We ran GGA-PBEsol on Cd2 Mg2 S3 Se1 (Cm, #8) and found that its hole effective mass mh* harmonically averaged over directions is 0.581 mₑ. We ran r²SCAN+rVV10+SOC on Al1 Ga2 N3 (Imm2, #44) and found that its hole effective mass mh* harmonically averaged over directions is 0.495 mₑ. We ran GGA-PBEsol on YSc2Ga3N6 (P3m1) and found that its hole effective mass mh* harmonically averaged over directions is 0.617 mₑ. We ran GGA-PBEsol on CsCl-type RbCl (+1% biaxial strain in the (110) plane, other dimensions held) (remark: doubtful) and found that its hole effective mass mh* harmonically averaged over directions is 1.415 mₑ.